Ti$_3$PtC$_2$ (P6$_3$/mmc)
functional: r2SCAN
average Bader charge of Ti: 1.68 e
average Bader charge of Pt: -1.21 e
average Bader charge of C: -1.91 e

V$_2$RuRh$_9$ (P4/mmm)
functional: r2SCAN
net magnetization: 0.00 Bohr magnetons per atom

Ca2La4Bi3N2 (I4/mmm)
functional: r2SCAN+rVV10
D(E$_F$) with spin-orbit interaction: 0.31 per eV per atom

Cs$_5$In(P$_2$Se$_6$)$_2$ (P4$_2$/m)
functional: r2SCAN+rVV10
energy above the convex hull: 0.0 meV/atom
E$_{coh}$: 3.26 eV atom⁻¹
density ρ: 4.27 g/cm3
experiment: Cs5In(P2Se6)2 (tetragonal): density 4.196 g/cm³ (calculated from X-ray cell)